With r²SCAN+rVV10, we obtain for a (110)-oriented Cd₂Sb₂AsCl surface in C2/c, No. 15 a VBM depth below vacuum of 4.94 eV.
Calculations on a (001)-oriented BiInTe surface in Pnma, No. 62 with r2SCAN yield a VBM depth below vacuum of 5.26 eV.